Simulation summary

We ran CHGNet 0.3.0+D3(BJ) (machine-learned potential) on Ba2TiSnO6 (Pmm2) ((001) biaxial strain, ε = -2%) and found that its E(ε) − E(0) is 9.934 meV/atom and its mean in-plane normal stress in the tension-positive convention is -5.973 GPa. When LiSbSe2 (I4_1/amd) ((100) biaxial strain, ε = -1.5%) is calculated with DFT-PBE, the E(ε) − E(0) is 3.748 meV/atom and the mean in-plane normal stress in the tension-positive convention is -1.751 GPa. When Ga (I-43d) (-0.5% biaxial strain in the (111) plane) is calculated with PET-OMAD-S (machine-learned potential), the E(ε) − E(0) is -1.096 meV/atom and the mean in-plane normal stress in the tension-positive convention is 0.260 GPa. When Ni4ZnO5 (Immm) (-2.25% equibiaxial strain in (001), other strain components zero) is calculated with rigid-ion Morse (force field), the E(ε) − E(0) is 14.45 meV/atom and the mean in-plane normal stress in the tension-positive convention is -11.92 GPa. We ran DFT-r2SCAN on In2Ga3N5 (R3m) ([1-100], [11-20] shear strain component = +1.5%) and found that its E(ε) − E(0) is 0.842 meV/atom and its τ is 1.348 GPa. We ran DFT-PBEsol on BaSrZr2O6 (Amm2) (-3% biaxial strain in the (100) plane) and found that its E(ε) − E(0) is 32.70 meV/atom and its mean in-plane normal stress in the tension-positive convention is -12.85 GPa. When rock salt CsI ((001) biaxial strain, ε = -1.5%) is calculated with DFT-PBE, the E(ε) − E(0) is 2.014 meV/atom and the mean in-plane normal stress in the tension-positive convention is -0.361 GPa. When w-BN (P63mc) (-1% uniaxial strain along [1-100]) is calculated with DFT (LDA), the E(ε) − E(0) is 1.820 meV/atom and the uniaxial stress (tension positive) is -9.744 GPa. When Cd4S3Se (R3m) (+1% biaxial strain in the (0001) plane) is calculated with PET-OMat-S+D3(BJ) (machine-learned potential), the E(ε) − E(0) is 1.499 meV/atom and the mean in-plane normal stress in the tension-positive convention is 0.898 GPa. When SrCaTi2O6 (Cmmm) ((001) biaxial strain, ε = +2%) is calculated with RPBE+U, the E(ε) − E(0) is 7.879 meV/atom and the mean in-plane normal stress in the tension-positive convention is 5.009 GPa. When MoSi4C5 (P3m1) (+2.4% uniaxial strain along [11-20], other dimensions held) is calculated with PET-OMAD-S (machine-learned potential), the E(ε) − E(0) is 7.525 meV/atom and the uniaxial stress (tension positive) is 8.956 GPa. When a sheet of AsSbSTe2 (biaxially strained in plane by +1.6%) is calculated with DFT-PBE, the E(ε) − E(0) is 3.851 meV/atom and the mean normal membrane stress (tension positive) is 1.327 N/m.